With r2SCAN meta-GGA, we obtain for CoPtSi4 (P4/mmm) an electrical resistivity at 300 K of 14.4 μΩ-cm.